| Compound | Space group | System | Functional | Remark | Result |
|---|---|---|---|---|---|
| Ta6C2N | P312 | - | PET-MAD-S 1.6 (machine-learned potential) | - | volume per atom 13.6 Å³ per atom |
| PbCdTe$_2$ | R3m | 2D sheet, 1-layer-thick film | HSE06@PBE | doubtful: the k-mesh, or the interpolation on it, may be too coarse | theoretical lowest direct bandgap 1.643 eV |
| θ-TaN | P-6m2 | neutral H interstitial, 36-atom cell, Ta-rich | DFT-PBEsol | - | defect formation energy 1.00 eV |
| LaLuO3 | P3m1 | (11-20) surface, 5.6 Å film | DFT-HSE06 | - | electron affinity (EA) 1.30 eV |
| GaAl$_5$P$_6$ | P1 | neutral interstitial O ($\mathrm{O_{i}}$), 48-atom supercell | DFT-PBEsol | - | largest displacement of a host atom 0.471 Å |
| InGa$_2$AlAs$_4$ | Pm | neutral As vacancy defect ($\mathrm{Vac_{As}}$) (next to 3 Ga and 1 In), 32-atom supercell | SCAN | doubtful | M$_{tot}$ per cell 0.167 μB; maximum local spin moment 0.019 μB |
| InGaS3 | R32 | - | SevenNet-l3i5+D3(BJ) (machine-learned potential) | - | Voigt–Reuss–Hill shear modulus 20.99 GPa; polycrystalline Young's modulus (Hill) 58.17 GPa; elastic constant C$_{11}$ 132.3 GPa; elastic constant C$_{12}$ 83.87 GPa; elastic constant C$_{13}$ 53.35 GPa; elastic constant C$_{33}$ 123.6 GPa |
| WSSe | P$\bar{3}$m1 | 2D sheet, 2 layers thick | PBE+D3(BJ) | - | cleavage energy E$_{cl}$ 0.62 J/m^2 |
| TiMoAl6 | P4/mmm | W substituting for Ti, under -1.2% of biaxial strain in the (001) plane, 1 in 4 | DFT-PBEsol | - | a-axis length 3.745 Å; lattice constant c 8.418 Å; average distance from the dopant site to its 12 nearest neighbors 2.760 Å; change in cell volume per atom -0.488 % |
| (100)-oriented FeTeS surface | Pmn2$_1$ | 3.6 Å thick layer | LDA+U | doubtful: it includes the strain energy of another functional's geometry | E$_{surf}$ 1.16 J/m^2 |
| SnSi3 | Pmma | Ga substituting for Sn, 12.5% Ga | DFT-r2SCAN | - | near-Fermi-level density of states (DOS, window half-width ≈ 0.4 eV) 0.087 states/eV per atom |
| TiCoNiSi$_3$ | R3m | vanadium incorporated on the Ti sublattice, (0001) biaxial strain ε$_∥$ = -1% (ordered-cell indexing), 1 of 4 sublattice sites | DFT-PBE | doubtful | near-Fermi-level density of states (DOS, window half-width ≈ 0.4 eV) 0.344 states/eV per atom |